Relaxed structures from a DFT study of these cases:
- dicarbonyl(methylcyclopentadienyl)(nitrosyl)molybdenum adsorbed on a full inhibitor layer of (dimethylamino)trimethylsilane (bound by SiMe3(NMe2) + H* → SiC3H9* + C2H7N; 2.8 per nm²) on amorphous SiO2 with 4.1 OH per nm²
- the reaction Mo(MeCp)(CO)2(NO) → Mo(MeCp)(CO)(NO)* + CO (Mo(MeCp)(CO)2(NO) = dicarbonyl(methylcyclopentadienyl)(nitrosyl)molybdenum) at a full inhibitor layer of (dimethylamino)trimethylsilane (bound by SiMe3(NMe2) + H* → SiC3H9* + C2H7N; 2.8 per nm²) on amorphous SiO2 with 4.1 OH per nm²
- the reaction O-H* + Mo(MeCp)(CO)2(NO) → O-Mo(CO)2(NO)* + MeCpH (Mo(MeCp)(CO)2(NO) = dicarbonyl(methylcyclopentadienyl)(nitrosyl)molybdenum) at a full inhibitor layer of (dimethylamino)trimethylsilane (bound by SiMe3(NMe2) + H* → SiC3H9* + C2H7N; 2.8 per nm²) on amorphous SiO2 with 4.1 OH per nm²
- the reaction O-[C3H9Si]* + Mo(MeCp)(CO)2(NO) → O-Mo(CO)2(NO)* + [C3H9Si]MeCp (Mo(MeCp)(CO)2(NO) = dicarbonyl(methylcyclopentadienyl)(nitrosyl)molybdenum) at a full inhibitor layer of (dimethylamino)trimethylsilane (bound by SiMe3(NMe2) + H* → SiC3H9* + C2H7N; 2.8 per nm²) on amorphous SiO2 with 4.1 OH per nm²
- dicarbonyl(methylcyclopentadienyl)(nitrosyl)molybdenum adsorbed on a full inhibitor layer of (dimethylamino)trimethylsilane (bound by SiMe3(NMe2) + H* → SiC3H9* + C2H7N; 2.8 per nm²), less one molecule per cell, on amorphous SiO2 with 4.1 OH per nm²
- the reaction O-H* + Mo(MeCp)(CO)2(NO) → O-Mo(CO)2(NO)* + MeCpH (Mo(MeCp)(CO)2(NO) = dicarbonyl(methylcyclopentadienyl)(nitrosyl)molybdenum) at a full inhibitor layer of (dimethylamino)trimethylsilane (bound by SiMe3(NMe2) + H* → SiC3H9* + C2H7N; 2.8 per nm²), less one molecule per cell, on amorphous SiO2 with 4.1 OH per nm²
- the reaction Mo(MeCp)(CO)2(NO) → Mo(MeCp)(CO)(NO)* + CO (Mo(MeCp)(CO)2(NO) = dicarbonyl(methylcyclopentadienyl)(nitrosyl)molybdenum) at a full inhibitor layer of (dimethylamino)trimethylsilane (bound by SiMe3(NMe2) + H* → SiC3H9* + C2H7N; 2.8 per nm²), less one molecule per cell, on amorphous SiO2 with 4.1 OH per nm²
- the reaction O-[C3H9Si]* + Mo(MeCp)(CO)2(NO) → O-Mo(CO)2(NO)* + [C3H9Si]MeCp (Mo(MeCp)(CO)2(NO) = dicarbonyl(methylcyclopentadienyl)(nitrosyl)molybdenum) at a full inhibitor layer of (dimethylamino)trimethylsilane (bound by SiMe3(NMe2) + H* → SiC3H9* + C2H7N; 2.8 per nm²), less one molecule per cell, on amorphous SiO2 with 4.1 OH per nm²

They can include metastable forms and reference structures, such as a clean host or a free molecule. Learned potentials proposed many of the starting structures, and made any amorphous part.

A slab (C20H51MoNO63Si33), relaxed in r2SCAN+rVV10 with the first 34 atoms held:
169
Lattice="12.0481 0 0 -0.1842 12.0409 0 0 0 30" pbc="T T F"
H 6.495 8.504 6
H 1.397 2.37 6.221
H 5.891 4.253 6.189
H 11.44 11.547 6.236
O 0.269 11.591 6.618
O 0.771 2.226 6.933
O 8.161 3.645 7.092
H 10.633 4.226 7.212
Si 6.606 3.958 7.436
Si 6.571 8.685 7.449
Si 0.771 0.764 7.654
O 7.192 10.182 7.744
H 2.94 4.14 7.884
Si 9.444 3.98 8.027
O 5.941 2.668 8.148
O 7.549 7.546 8.092
O 5.076 8.57 8.086
O 2.237 0.405 8.21
O 6.488 5.182 8.481
O 9.145 0.083 8.704
O 11.695 0.874 8.784
O 9.067 5.368 8.81
O 3.884 10.753 8.875
O 9.703 2.679 8.951
Si 7.654 6.183 8.968
Si 7.948 10.878 9.001
Si 3.326 0.06 9.346
Si 10.2 1.178 9.301
Si 4.285 9.267 9.312
O 8.806 9.659 9.647
O 2.968 8.441 9.835
O 6.863 11.426 10.101
O 5.329 9.28 10.562
O 2.308 11.819 10.685
Si 3.007 4.3 9.327
O 3.023 5.896 9.453
O 4.47 1.162 9.662
Si 5.354 2.518 9.656
O 4.37 3.742 9.989
O 1.791 3.603 10.144
O 7.299 6.459 10.514
Si 2.852 7.018 10.571
O 6.543 2.648 10.754
O 10.333 1.105 10.91
Si 9.206 9.495 11.217
O 1.407 6.765 11.27
O 10.675 10.054 11.521
O 11.746 3.26 11.574
O 4.139 7.03 11.577
Si 1.315 3.313 11.669
O 9.02 7.975 11.706
Si 7.104 11.487 11.719
O 9.039 3.189 11.761
Si 10.447 2.372 11.931
Si 7.691 7.078 11.941
Si 4.984 8.392 11.911
Si 7.593 2.474 11.97
Si 1.999 0.294 12.128
O 7.892 0.89 12.067
O 8.187 10.374 12.098
O 1.997 1.927 12.205
O 0.303 11.868 12.372
O 6.421 7.951 12.525
O 1.741 4.567 12.638
Si 1.189 6.103 12.744
Si 11.381 10.673 12.838
O 5.898 11.24 12.776
O 4.015 9.248 12.871
O 8.025 5.949 13.029
O 2.734 11.599 13.246
O 10.677 1.878 13.442
O 7.031 2.886 13.434
O 11.745 6.065 13.379
O 0.218 9.428 13.384
O 1.941 7.207 13.683
Si 3.365 10.272 13.942
O 10.333 11.343 13.903
Si 1.14 8.486 14.333
Si 5.909 11.345 14.421
Si 10.168 0.793 14.527
Si 8.366 6.117 14.617
O 6.038 0.869 14.808
O 8.61 1.158 14.805
H 1.74 1.319 14.832
Si 7.212 1.972 14.778
H 4.148 3.263 14.75
H 4.927 4.849 14.817
O 9.74 6.974 14.759
H 6.666 7.544 14.773
Si 11.277 6.514 14.893
O 2.309 9.46 14.863
O 4.51 10.743 14.958
O 7.108 10.557 15.13
O 7.129 6.903 15.322
C 4.435 4.08 15.418
O 8.687 4.739 15.354
O 0.117 7.811 15.386
H 1.158 2.774 15.631
H 7.998 4.157 15.724
C 1.532 1.761 15.808
H 3.513 4.51 15.82
H 0.093 10.528 15.788
O 10.885 0.964 15.947
O 11.533 5.339 15.948
O 6.967 2.912 16.075
H 9.911 10.197 16.172
H 2.484 1.834 16.335
H 9.237 8.58 16.281
Si 0.278 0.75 16.741
C 9.222 9.568 16.735
Si 7.533 10.302 16.737
C 0.458 10.973 16.712
Si 5.549 3.499 16.788
H 1.524 10.766 16.78
H 6.233 8.209 17.059
H 4.577 1.247 17.197
H 8.52 0.556 17.322
H 10.236 3.058 17.425
H 6.569 5.686 17.353
C 6.26 9.195 17.522
H 5.262 9.632 17.456
H -0.051 10.467 17.534
Si 11.483 5.208 17.607
H 6.792 0.388 17.659
H 1.539 3.86 17.667
C 7.567 11.911 17.68
C 4.771 2.139 17.797
H 1.846 5.588 17.834
H 1.895 8.629 17.819
H 9.598 9.489 17.757
H 9.209 4.399 17.917
C 6.073 4.885 17.904
C 10.193 3.947 18.056
C 1.174 4.776 18.133
H 9.983 7.11 18.124
H 11.656 7.66 18.06
H 3.82 2.487 18.214
H 3.058 11.022 18.299
H 5.197 5.32 18.393
C 11.011 6.838 18.376
C 0.137 1.24 18.528
H 5.415 1.861 18.634
H 6.492 9.055 18.582
H 0.12 2.31 18.715
H 6.746 4.528 18.687
C 2.535 8.868 18.655
H 7.796 11.682 18.726
C 3.135 10.136 18.911
H 11.292 0.795 18.974
H 1 0.819 19.057
H 10.276 3.636 19.1
H 1.248 4.658 19.218
H 11.071 6.767 19.466
C 2.931 7.981 19.688
H 2.657 6.941 19.777
O 10.791 10.098 19.884
C 3.918 10.031 20.095
N -0.14 9.928 20.204
H 5.762 11.084 20.168
H 4.539 0.051 20.498
C 3.782 8.708 20.578
Mo 1.596 9.664 20.653
C 4.786 11.104 20.661
H 4.254 8.314 21.466
H 4.946 10.969 21.73
C 1.619 11.331 21.716
O 1.859 0.285 22.292
C 1.071 8.624 22.253
O 0.787 7.984 23.165

A slab (C20H51MoNO63Si33), relaxed in r2SCAN+rVV10 with the first 34 atoms held:
169
Lattice="12.0481 0 0 -0.1842 12.0409 0 0 0 30" pbc="T T F"
H 6.495 8.504 6
H 1.397 2.37 6.221
H 5.891 4.253 6.189
H 11.44 11.547 6.236
O 0.269 11.591 6.618
O 0.771 2.226 6.933
O 8.161 3.645 7.092
H 10.633 4.226 7.212
Si 6.606 3.958 7.436
Si 6.571 8.685 7.449
Si 0.771 0.764 7.654
O 7.192 10.182 7.744
H 2.94 4.14 7.884
Si 9.444 3.98 8.027
O 5.941 2.668 8.148
O 7.549 7.546 8.092
O 5.076 8.57 8.086
O 2.237 0.405 8.21
O 6.488 5.182 8.481
O 9.145 0.083 8.704
O 11.695 0.874 8.784
O 9.067 5.368 8.81
O 3.884 10.753 8.875
O 9.703 2.679 8.951
Si 7.654 6.183 8.968
Si 7.948 10.878 9.001
Si 3.326 0.06 9.346
Si 10.2 1.178 9.301
Si 4.285 9.267 9.312
O 8.806 9.659 9.647
O 2.968 8.441 9.835
O 6.863 11.426 10.101
O 5.329 9.28 10.562
O 2.308 11.819 10.685
Si 3.004 4.302 9.327
O 3.017 5.898 9.456
O 4.469 1.163 9.661
Si 5.352 2.52 9.655
O 4.367 3.744 9.988
O 1.788 3.606 10.143
O 7.3 6.465 10.512
Si 2.849 7.02 10.574
O 6.539 2.649 10.753
O 10.33 1.107 10.91
Si 9.207 9.5 11.217
O 1.403 6.769 11.274
O 10.674 10.064 11.523
O 11.743 3.262 11.57
O 4.137 7.031 11.578
Si 1.311 3.315 11.667
O 9.024 7.98 11.706
Si 7.103 11.487 11.719
O 9.032 3.192 11.757
Si 10.442 2.377 11.927
Si 7.697 7.08 11.939
Si 4.986 8.39 11.911
Si 7.588 2.473 11.968
Si 2.002 0.297 12.129
O 7.891 0.89 12.065
O 8.187 10.375 12.099
O 2.001 1.931 12.201
O 0.302 11.881 12.371
O 6.422 7.943 12.528
O 1.732 4.569 12.639
Si 1.179 6.104 12.748
Si 11.382 10.686 12.838
O 5.898 11.238 12.776
O 4.016 9.249 12.869
O 8.047 5.941 13.01
O 2.733 11.599 13.251
O 10.668 1.89 13.44
O 7.02 2.881 13.432
O 11.736 6.068 13.388
O 0.227 9.443 13.379
O 1.931 7.207 13.689
Si 3.367 10.27 13.943
O 10.337 11.357 13.906
Si 1.136 8.494 14.331
Si 5.913 11.338 14.422
Si 10.162 0.806 14.526
Si 8.386 6.058 14.6
H 4.182 3.413 14.734
O 6.035 0.861 14.81
O 8.6 1.152 14.803
H 1.645 1.587 14.77
Si 7.204 1.968 14.776
O 9.727 6.961 14.785
H 6.628 7.408 14.816
H 5.013 4.969 14.869
Si 11.275 6.525 14.903
O 2.315 9.453 14.864
O 4.514 10.735 14.96
O 7.114 10.546 15.123
O 8.749 4.656 15.276
O 7.116 6.758 15.333
C 4.488 4.195 15.435
O 0.1 7.836 15.381
H 1.005 3.001 15.599
H 8.066 4.109 15.706
H 0.329 10.728 15.708
C 1.444 2.011 15.757
H 3.576 4.64 15.845
O 10.872 0.996 15.947
O 11.554 5.365 15.97
O 6.968 2.909 16.075
H 9.456 8.816 16.162
H 2.408 2.138 16.251
H 9.975 10.491 16.311
Si 0.292 0.908 16.714
C 9.317 9.733 16.734
Si 7.56 10.295 16.726
H 1.708 11.058 16.749
C 0.628 11.173 16.656
Si 5.565 3.522 16.793
H 4.476 1.312 17.077
H 6.608 8.035 17.113
H 5.369 9.285 17.295
H 8.284 0.612 17.363
H 10.172 3.152 17.468
H 6.681 5.626 17.469
C 6.416 9.039 17.485
H 0.146 10.6 17.451
H 6.575 0.245 17.645
Si 11.481 5.27 17.631
C 4.705 2.159 17.728
H 1.53 3.912 17.73
C 7.402 11.881 17.693
H 2.059 9.056 17.847
H 9.642 9.554 17.762
H 9.18 4.534 17.919
H 1.834 5.637 17.93
C 6.13 4.834 17.977
H 3.766 2.536 18.146
C 10.147 4.053 18.082
H 10.029 7.234 18.064
H 11.724 7.715 18.058
C 1.154 4.822 18.199
H 3.449 11.324 18.253
C 11.034 6.924 18.36
C 0.127 1.357 18.508
H 5.265 5.296 18.462
H 5.315 1.805 18.562
H 6.556 9.03 18.57
C 2.759 9.237 18.649
H 0 2.414 18.72
H 7.62 11.665 18.744
H 6.763 4.409 18.759
C 3.489 10.432 18.86
H 11.336 0.813 18.951
H 1.033 1.018 19.022
H 10.202 3.76 19.133
H 1.199 4.688 19.283
H 11.046 6.865 19.452
C 3.122 8.313 19.667
H 2.754 7.303 19.771
O 11.051 9.979 19.986
C 4.304 10.245 20.014
C 0.118 10.019 20.274
H 4.984 10.973 20.433
C 4.089 8.936 20.518
Mo 2.041 10.149 20.716
H 5.713 7.775 21.258
N 1.819 11.833 21.35
C 4.823 8.283 21.641
O 1.933 0.904 21.713
H 4.206 7.536 22.142
H 5.147 9.011 22.384
C 1.671 9.323 22.474
O 1.519 8.816 23.495

A slab (C20H51MoNO63Si33), relaxed in r2SCAN+rVV10 with the first 34 atoms held:
169
Lattice="12.0481 0 0 -0.1842 12.0409 0 0 0 30" pbc="T T F"
H 6.495 8.504 6
H 1.397 2.37 6.221
H 5.891 4.253 6.189
H 11.44 11.547 6.236
O 0.269 11.591 6.618
O 0.771 2.226 6.933
O 8.161 3.645 7.092
H 10.633 4.226 7.212
Si 6.606 3.958 7.436
Si 6.571 8.685 7.449
Si 0.771 0.764 7.654
O 7.192 10.182 7.744
H 2.94 4.14 7.884
Si 9.444 3.98 8.027
O 5.941 2.668 8.148
O 7.549 7.546 8.092
O 5.076 8.57 8.086
O 2.237 0.405 8.21
O 6.488 5.182 8.481
O 9.145 0.083 8.704
O 11.695 0.874 8.784
O 9.067 5.368 8.81
O 3.884 10.753 8.875
O 9.703 2.679 8.951
Si 7.654 6.183 8.968
Si 7.948 10.878 9.001
Si 3.326 0.06 9.346
Si 10.2 1.178 9.301
Si 4.285 9.267 9.312
O 8.806 9.659 9.647
O 2.968 8.441 9.835
O 6.863 11.426 10.101
O 5.329 9.28 10.562
O 2.308 11.819 10.685
Si 3.007 4.299 9.326
O 3.023 5.896 9.452
O 4.471 1.162 9.662
Si 5.354 2.519 9.656
O 4.369 3.742 9.989
O 1.791 3.601 10.143
O 7.299 6.459 10.514
Si 2.851 7.018 10.57
O 6.543 2.648 10.754
O 10.332 1.104 10.91
Si 9.207 9.495 11.217
O 1.406 6.764 11.267
O 10.677 10.053 11.52
O 11.745 3.26 11.571
O 4.139 7.029 11.576
Si 1.314 3.311 11.668
O 9.021 7.975 11.705
Si 7.105 11.486 11.72
O 9.038 3.189 11.761
Si 10.447 2.372 11.93
Si 7.69 7.08 11.941
Si 4.983 8.391 11.91
Si 7.592 2.473 11.97
Si 2.001 0.292 12.13
O 7.891 0.889 12.069
O 8.19 10.375 12.098
O 1.996 1.926 12.206
O 0.306 11.863 12.376
O 6.421 7.955 12.524
O 1.739 4.566 12.636
Si 1.185 6.101 12.742
Si 11.38 10.671 12.839
O 5.901 11.236 12.778
O 4.012 9.248 12.868
O 8.022 5.954 13.033
O 2.738 11.599 13.248
O 10.679 1.88 13.442
O 7.031 2.886 13.435
O 11.741 6.066 13.376
O 0.211 9.423 13.392
O 1.94 7.205 13.679
Si 3.367 10.269 13.942
O 10.332 11.345 13.901
Si 1.138 8.481 14.333
Si 5.913 11.342 14.424
Si 10.17 0.795 14.526
Si 8.361 6.13 14.619
O 6.039 0.867 14.808
O 8.612 1.16 14.807
Si 7.212 1.97 14.778
H 4.147 3.316 14.779
O 9.738 6.986 14.759
H 6.674 7.573 14.786
H 1.748 1.382 14.851
H 4.938 4.895 14.869
Si 11.271 6.511 14.891
O 2.31 9.454 14.86
O 4.515 10.735 14.958
O 7.115 10.562 15.135
O 7.127 6.917 15.327
O 8.679 4.751 15.358
O 0.123 7.799 15.39
C 4.445 4.118 15.459
H 1.134 2.823 15.653
H 7.989 4.164 15.717
C 1.523 1.815 15.828
H 0.147 10.55 15.801
O 10.891 0.961 15.945
H 3.53 4.547 15.877
O 11.507 5.326 15.939
O 6.969 2.911 16.075
H 9.325 8.679 16.237
H 9.948 10.32 16.219
H 2.47 1.903 16.363
Si 0.284 0.776 16.746
C 9.269 9.644 16.737
Si 7.559 10.33 16.741
C 0.519 11.011 16.715
Si 5.566 3.503 16.809
H 1.594 10.845 16.752
H 6.307 8.209 17.103
H 4.563 1.26 17.208
H 8.501 0.6 17.34
H 10.228 3.005 17.394
H 6.61 5.677 17.39
C 6.317 9.205 17.545
H 5.31 9.622 17.476
H 6.767 0.403 17.632
Si 11.397 5.201 17.598
H 2.178 8.686 17.556
H 0.053 10.486 17.552
C 7.55 11.942 17.678
C 4.771 2.147 17.811
H 1.495 3.929 17.75
H 9.631 9.529 17.761
H 9.151 4.311 17.873
C 6.122 4.868 17.937
H 1.727 5.675 17.855
C 10.147 3.893 18.023
H 9.812 7.059 17.994
H 11.475 7.653 18.064
H 3.825 2.509 18.227
C 1.088 4.847 18.178
C 10.824 6.815 18.326
C 2.768 8.873 18.442
C 0.115 1.25 18.536
H 5.259 5.297 18.455
H 2.865 11.112 18.531
H 5.407 1.855 18.649
H 6.554 9.093 18.608
H 0.12 2.319 18.736
H 6.81 4.493 18.699
H 7.753 11.717 18.731
H 11.248 0.824 18.956
C 3.123 10.154 18.959
H 0.952 0.802 19.084
H 10.229 3.586 19.069
H 3.243 6.826 19.181
H 1.147 4.778 19.268
C 3.329 7.896 19.297
H 10.8 6.74 19.417
O 11.025 10.067 19.924
C 3.91 9.973 20.126
N 0.047 9.675 20.202
C 4.03 8.568 20.341
H 5.582 11.238 20.479
Mo 1.726 9.087 20.559
C 4.59 11.052 20.901
H 4.029 11.986 20.858
H 4.588 8.1 21.138
C 1.033 7.409 21.338
O 0.649 6.399 21.737
H 4.719 10.777 21.948
C 1.732 9.935 22.346
O 1.793 10.46 23.367

A slab (C12H44O60Si33), relaxed in r2SCAN+rVV10 with the first 34 atoms held:
149
Lattice="12.0481 0 0 -0.1842 12.0409 0 0 0 27.5" pbc="T T F"
H 6.495 8.504 6
H 1.397 2.37 6.221
H 5.891 4.253 6.189
H 11.44 11.547 6.235
O 0.269 11.591 6.618
O 0.771 2.226 6.933
O 8.161 3.645 7.092
H 10.633 4.226 7.212
Si 6.606 3.958 7.436
Si 6.571 8.685 7.449
Si 0.771 0.764 7.654
O 7.192 10.182 7.743
H 2.94 4.14 7.884
Si 9.444 3.98 8.027
O 5.941 2.668 8.148
O 7.549 7.546 8.092
O 5.076 8.57 8.086
O 2.237 0.405 8.21
O 6.488 5.182 8.481
O 9.145 0.083 8.704
O 11.695 0.874 8.784
O 9.067 5.368 8.81
O 3.884 10.753 8.875
O 9.703 2.679 8.951
Si 7.654 6.183 8.968
Si 7.948 10.878 9
Si 3.326 0.06 9.347
Si 10.2 1.178 9.301
Si 4.285 9.267 9.312
O 8.806 9.659 9.647
O 2.968 8.441 9.835
O 6.863 11.426 10.101
O 5.329 9.28 10.562
O 2.308 11.819 10.685
Si 3.009 4.297 9.328
O 3.027 5.894 9.453
O 4.472 1.161 9.663
Si 5.358 2.517 9.658
O 4.372 3.74 9.991
O 1.794 3.604 10.15
O 7.295 6.457 10.514
Si 2.856 7.017 10.57
O 6.545 2.643 10.762
O 10.334 1.097 10.91
Si 9.208 9.49 11.215
O 1.412 6.767 11.269
O 10.68 10.044 11.511
O 11.748 3.251 11.582
O 4.142 7.03 11.576
Si 1.315 3.312 11.675
O 9.018 7.97 11.703
Si 7.107 11.48 11.719
O 9.048 3.178 11.77
Si 10.454 2.356 11.94
Si 7.685 7.08 11.94
Si 4.98 8.395 11.912
Si 7.599 2.466 11.976
Si 1.997 0.293 12.127
O 7.893 0.881 12.076
O 8.192 10.37 12.097
O 1.995 1.926 12.212
O 0.304 11.859 12.374
O 6.42 7.962 12.523
O 1.735 4.568 12.643
Si 1.187 6.107 12.743
Si 11.387 10.656 12.831
O 5.9 11.227 12.773
O 4.007 9.242 12.877
O 8.003 5.955 13.037
O 2.739 11.597 13.236
O 10.688 1.852 13.449
O 7.056 2.878 13.448
O 11.734 6.083 13.354
O 0.222 9.41 13.374
O 1.942 7.202 13.691
Si 3.357 10.271 13.944
O 10.334 11.311 13.9
Si 1.139 8.481 14.338
Si 5.908 11.336 14.417
Si 10.191 0.759 14.534
Si 8.34 6.162 14.622
O 9.727 7.001 14.744
H 6.679 7.635 14.747
O 6.061 0.859 14.806
O 8.638 1.144 14.831
Si 7.239 1.957 14.787
H 4.141 3.21 14.787
H 4.939 4.788 14.786
H 1.868 0.984 14.928
Si 11.258 6.521 14.869
O 2.29 9.477 14.869
O 4.505 10.748 14.953
O 7.096 10.537 15.137
O 7.117 6.986 15.309
C 4.447 4.046 15.421
O 8.642 4.801 15.396
O 0.107 7.803 15.38
H 1.324 2.517 15.602
H 7.961 4.184 15.72
H 3.539 4.503 15.824
O 10.936 0.887 15.945
C 1.634 1.5 15.86
O 11.496 5.324 15.902
O 6.99 2.9 16.081
H 0.058 10.297 16.053
H 9.836 10.084 16.264
H 2.561 1.56 16.432
H 9.108 8.495 16.425
Si 0.29 0.622 16.795
Si 5.575 3.497 16.793
C 9.113 9.501 16.836
Si 7.453 10.301 16.763
C 0.382 10.831 16.944
H 6.03 8.286 17.073
H 1.434 10.595 17.115
H 4.614 1.252 17.275
H 6.583 5.707 17.307
H 8.58 0.491 17.371
H 10.238 2.986 17.365
H 5.133 9.768 17.442
H 6.822 0.488 17.539
H 1.542 3.867 17.519
C 6.103 9.273 17.531
Si 11.456 5.156 17.556
C 7.537 11.928 17.67
C 4.806 2.166 17.842
H 1.803 5.584 17.832
H 11.852 10.43 17.78
H 9.192 4.315 17.851
C 6.109 4.906 17.877
H 9.466 9.452 17.87
C 10.18 3.875 17.994
H 11.597 7.597 18.042
C 1.155 4.733 18.059
H 9.929 7.018 18.119
H 3.853 2.525 18.239
H 5.238 5.333 18.382
C 10.965 6.764 18.357
C 0.119 1.249 18.537
H 0.178 2.329 18.64
H 6.804 4.564 18.647
H 6.309 9.131 18.596
H 5.443 1.915 18.692
H 7.632 11.718 18.74
H 11.223 0.915 18.975
H 10.266 3.566 19.038
H 0.929 0.811 19.129
H 1.236 4.53 19.13
H 11.037 6.673 19.445

A slab (C20H51MoNO63Si33), relaxed in r2SCAN+rVV10 with the first 34 atoms held:
169
Lattice="12.0481 0 0 -0.1842 12.0409 0 0 0 30" pbc="T T F"
H 6.495 8.504 6
H 1.397 2.37 6.221
H 5.891 4.253 6.189
H 11.44 11.547 6.236
O 0.269 11.591 6.618
O 0.771 2.226 6.933
O 8.161 3.645 7.092
H 10.633 4.226 7.212
Si 6.606 3.958 7.436
Si 6.571 8.685 7.449
Si 0.771 0.764 7.654
O 7.192 10.182 7.744
H 2.94 4.14 7.884
Si 9.444 3.98 8.027
O 5.941 2.668 8.148
O 7.549 7.546 8.092
O 5.076 8.57 8.086
O 2.237 0.405 8.21
O 6.488 5.182 8.481
O 9.145 0.083 8.704
O 11.695 0.874 8.784
O 9.067 5.368 8.81
O 3.884 10.753 8.875
O 9.703 2.679 8.951
Si 7.654 6.183 8.968
Si 7.948 10.878 9.001
Si 3.326 0.06 9.346
Si 10.2 1.178 9.301
Si 4.285 9.267 9.312
O 8.806 9.659 9.647
O 2.968 8.441 9.835
O 6.863 11.426 10.101
O 5.329 9.28 10.562
O 2.308 11.819 10.685
Si 3.008 4.312 9.328
O 3.021 5.906 9.465
O 4.471 1.164 9.664
Si 5.355 2.521 9.657
O 4.368 3.744 9.988
O 1.785 3.638 10.151
O 7.388 6.408 10.567
Si 2.843 7.027 10.584
O 6.553 2.658 10.746
O 10.334 1.088 10.907
Si 9.222 9.484 11.204
O 1.396 6.786 11.287
O 10.703 10.06 11.401
O 11.761 3.249 11.592
O 4.123 7.04 11.596
O 9.073 3.18 11.726
Si 1.326 3.345 11.679
Si 7.123 11.479 11.707
O 9.033 7.983 11.761
Si 10.468 2.35 11.931
Si 4.969 8.408 11.913
Si 7.618 2.488 11.951
Si 7.698 7.073 12.015
Si 2.014 0.341 12.117
O 7.868 0.894 12.08
O 8.228 10.388 12.088
O 2.042 1.972 12.198
O 0.298 11.956 12.326
O 6.416 7.984 12.481
O 1.724 4.603 12.656
Si 11.4 10.711 12.705
O 5.91 11.154 12.725
Si 1.172 6.139 12.768
O 3.969 9.27 12.846
O 0.32 9.503 13.18
O 2.754 11.67 13.244
O 7.983 6.107 13.29
O 10.685 1.831 13.435
O 7.127 2.965 13.416
O 11.735 6.092 13.435
O 1.905 7.261 13.708
O 10.28 11.287 13.745
Si 3.371 10.323 13.917
H 4.172 2.785 14.131
Si 1.121 8.601 14.249
H 4.831 4.409 14.364
Si 5.929 11.363 14.354
Si 10.151 0.701 14.466
H 7.55 8.724 14.497
O 6.048 0.902 14.592
Si 7.228 1.999 14.73
O 8.625 1.172 14.801
O 2.267 9.571 14.837
H 1.357 1.709 14.867
C 4.283 3.597 14.852
Si 8.201 6.543 14.875
O 4.549 10.749 14.919
Si 11.398 6.572 14.976
H 3.282 3.964 15.087
O 9.818 6.628 15.128
O 7.517 7.991 15.118
O 7.176 10.688 15.104
O -0.022 8.068 15.254
H 0.744 3.116 15.734
O 10.275 3.36 15.794
O 10.907 0.612 15.866
C 1.203 2.135 15.864
H 9.79 9.936 15.866
O 6.804 2.833 16.042
O 0.076 5.647 16.086
O 7.659 5.635 16.07
H 3.154 6.304 16.07
H 2.19 2.266 16.3
H 1.343 10.992 16.336
Si 5.177 3.088 16.405
H 2.542 7.895 16.537
H 4.256 0.744 16.585
C 9.687 3.937 16.585
Si 7.576 10.509 16.735
Si 0.145 0.959 16.84
C 9.261 9.707 16.795
C 2.647 6.86 16.861
H 9.267 8.625 16.898
H 5.791 8.777 17.035
C 0.889 11.437 17.22
H 8.876 0.621 17.327
C 4.487 1.571 17.258
H 5.495 5.371 17.318
H 7.126 0.785 17.445
Si 1.023 6.114 17.393
C 6.104 9.692 17.539
H 5.269 10.398 17.484
C 7.958 0.103 17.601
C 5.01 4.451 17.646
H 9.846 10.149 17.606
H 3.313 6.875 17.729
H 0.231 10.691 17.67
H 3.576 1.837 17.801
H 1.911 3.843 17.837
H 3.945 4.652 17.766
Mo 8.623 5.082 17.804
H 7.449 7.562 17.794
H -0.03 8.305 17.817
H 1.696 11.641 17.931
H 5.196 1.217 18.011
H 10.882 2.463 18.38
C 1.328 4.579 18.391
C 0.123 7.396 18.403
C 11.507 1.574 18.462
H 5.385 4.141 18.62
H 6.281 9.48 18.595
C 7.89 3.559 18.747
H 0.394 4.108 18.688
H 7.815 11.934 18.675
H 11.202 7.052 18.762
C 7.76 7.218 18.771
H 10.892 0.781 18.899
N 9.834 4.982 19.134
H 0.262 1.792 19.169
H 1.874 4.828 19.304
H 6.152 5.83 19.274
H 0.722 7.657 19.281
H 9.463 8.615 19.259
O 7.481 2.691 19.384
C 7.101 6.273 19.519
C 8.779 7.854 19.603
O 10.613 4.923 20.017
C 8.753 7.326 20.844
C 7.662 6.297 20.911
H 8.014 5.327 21.28
H 6.878 6.613 21.613
H 10.332 8.446 21.744
C 9.662 7.62 21.979
H 10.274 6.744 22.214
H 9.104 7.87 22.885
